Calculated properties

r2SCAN run on Y2MgFe2 (Cmmm) finished: site-averaged Fe spin moment (incl. induced contributions) = 2.01 Bohr magnetons
r2SCAN run on CuNiSbS4 (Imma) finished: site-averaged Ni spin moment (incl. induced contributions) = 1.87 Bohr magnetons
r2SCAN run on BaPtSbO6 (P312) finished: site-averaged Pt spin moment (incl. induced contributions) = 1 Bohr magnetons
r2SCAN run on B6 Ta2 V1 (P6/mmm, no. 191) (remark: With all its spins parallel, the crystal lies 1.7 meV per spin above this order in r2SCAN, which is far less than in the model. So its spins don't follow the model, and none of these values can be relied on) finished: site-averaged V spin moment (incl. induced contributions) = 0.43 Bohr magnetons
r2SCAN run on F9 Hg2 K3 Na1 (P-3m1, no. 164) finished: site-averaged Hg spin moment (incl. induced contributions) = 0.35 Bohr magnetons
r2SCAN run on Cs1 O4 Pt1 Rb2 (Immm, no. 71) finished: site-averaged Pt spin moment (incl. induced contributions) = 3 Bohr magnetons
r2SCAN run on Au1 C2 Ni1 V4 (P-6m2, no. 187) finished: site-averaged Ni spin moment (incl. induced contributions) = 0.20 Bohr magnetons
r2SCAN run on Y2VIr4Si3 (P-4m2) finished: site-averaged V spin moment (incl. induced contributions) = 1.24 Bohr magnetons